Q: What does DFT-PBEsol give for NaLiCl2 [P4/mmm]?
A: The transverse elastic wave velocity in the polycrystal is 2.909 km/s and the Debye temperature from elastic constants is 357.3 K.

Task: estimate the SevenNet-l3i5+D3(BJ) (machine-learned potential) result for Zn2HfSnO6 [Cm].
Answer: transverse elastic wave velocity in the polycrystal 2.535 km/s and Debye temperature from elastic constants 365.4 K

Q: What does MACE-MPA-0 (machine-learned potential) give for Co₄GdNi [Cmmm]?
A: The transverse elastic wave velocity in the polycrystal is 2.607 km/s and the Debye temperature from elastic constants is 361.6 K.

Task: estimate the MACE-MPA-0+D3(BJ) (machine-learned potential) result for O₁₂Se₃Te [P-1].
Answer: transverse elastic wave velocity in the polycrystal 3.737 km/s and Debye temperature from elastic constants 555.3 K

Task: estimate the DFT-r2SCAN result for Be₁₀HfZr [P6/mmm].
Answer: transverse elastic wave velocity in the polycrystal 5.074 km/s and Debye temperature from elastic constants 762.9 K

Q: What does PET-OMat-S (machine-learned potential) give for C₂Ge₅Si [P-42m]?
A: The transverse elastic wave velocity in the polycrystal is 3.416 km/s and the Debye temperature from elastic constants is 438.4 K.

Task: estimate the rigid-ion Morse (force field) result for GeLi₈O₈Si [Amm2].
Answer: transverse elastic wave velocity in the polycrystal 3.932 km/s and Debye temperature from elastic constants 619.8 K

Q: What does SevenNet-l3i5 (machine-learned potential) give for La₉Pd₅Pt [P1]?
A: The transverse elastic wave velocity in the polycrystal is 0.750 km/s and the Debye temperature from elastic constants is 83.47 K.

Q: What does MACE-MPA-0 (machine-learned potential) give for Pd₄SeTe₇ [R3]?
A: The transverse elastic wave velocity in the polycrystal is 1.681 km/s and the Debye temperature from elastic constants is 193.2 K.

Q: What does PET-OMat-S (machine-learned potential) give for Cu4Ag2GaSn [Amm2]?
A: The transverse elastic wave velocity in the polycrystal is 1.785 km/s and the Debye temperature from elastic constants is 241.4 K.

Task: estimate the PET-OMat-S (machine-learned potential) result for As₅GaIn₄ [Imm2].
Answer: transverse elastic wave velocity in the polycrystal 2.258 km/s and Debye temperature from elastic constants 245.2 K

Task: estimate the PET-OMat-S (machine-learned potential) result for Hg4SeTeS2 [Pmm2].
Answer: transverse elastic wave velocity in the polycrystal 1.247 km/s and Debye temperature from elastic constants 134.4 K